Simulation summary

formula, symmetry, method, heat of formation [eV atom⁻¹]
Sn₃SiC, "Ima2, no. 46", DFT-r2SCAN, 0.50